First-principles data

rev-vdW-DF2//r2SCAN+rVV10 run on clean (10-10) facet of Ru, reaction RuO4 → RuO3* + O*, simulation cell cross-section 0.92 nm² (remark: not checked against measurements; its electronic state is in doubt; other bonds change too; r2SCAN+rVV10's magnetism here may be an artefact) finished: energy of the adsorbed products relative to the separated reactants = -6.89 eV